InGa2As3 (Imm2), +3% uniaxial strain along [001] by GGA-PBE -> energy difference ΔE with respect to the unstrained lattice 4.638 meV atom⁻¹, applied uniaxial stress (σ > 0 for tension) 1.987 GPa
Y-Pt-Ga compound YPt2Ga2 (I4/mmm, No. 139), using the YPt2Si2 cell parameters by AM05 -> mean density of states in a window of roughly ±0.2 eV centred on E_F 0.623 states/eV per atom